Computed values

a-InGaZnO4 (low density, 5.24 g/cc), O atom (bonded to 1 In, 1 Ga and 1 Zn at 1.85 to 2.12 Å), defect-free quenched configuration #5 by r²SCAN with semicore states (remark: such values missed their lab check; a learned potential made the glass) -> oxygen-17 quadrupolar coupling C_Q 5.48 MHz